Al4Sb3As in P-43m, Au on Al's site, an ordered alloy; hybrid DFT (HSE06); shortest Au–As separation, defect charge -1: 2.52 Å; Δr(Au) from the lattice site, q = -1: 0.13 Å